DFT results

The (11-1) surface of Nb6I13F [Cc] was studied in r2SCAN+rVV10, where its surface energy equals 0.18 J/m².
Within r2SCAN+rVV10, a (0001) slab of titanium(IV) sulfide [R-3m] is found to have a surface energy of 0.11 J/m².